DFT results

TaFe2B2 (P21/m)
functional: r2SCAN
plasma frequency ωp: 2.76 eV
Fermi velocity vF (rms): 2.50 ×10⁵ m/s
electrical resistivity times electron MFP: 18.0 ×10⁻¹⁶ Ω m²
lowest plasma frequency ωp: 2.31 eV
highest plasma frequency ωp in any direction: 3.24 eV
product of bulk resistivity and mean free path (ρ0λ) along the optimal axis: 13.7 ×10⁻¹⁶ Ω m²